Simulation summary

compound, space group, functional, result
Ba₃TaAs₃O, Pnma, r²SCAN+rVV10, square root of the per-axis mean-square displacement (MSD) of Ba at 0 K 0.041 Å; square root of the per-axis mean-square displacement (MSD) of Ta at 0 K 0.032 Å; square root of the per-axis mean-square displacement (MSD) of As at 0 K 0.046 Å; square root of the per-axis mean-square displacement (MSD) of O at 0 K 0.059 Å
Ni₂Te₃O₈, C2/c, r²SCAN+U, square root of the per-axis mean-square displacement (MSD) of Ni at 0 K 0.041 Å; square root of the per-axis mean-square displacement (MSD) of Te at 0 K 0.034 Å; square root of the per-axis mean-square displacement (MSD) of O at 0 K 0.058 Å